Simulation summary

Compound  Space group  Case  Theory  Average volume per atom [Å3/atom]
F1 O3 Se1 Y1  P2$_1$/m  +1.5% uniaxial strain along [100]  r²SCAN+D3(BJ)-ATM  17
Mg2 Nb1 Zn3  P4/mmm  -  HSE06  17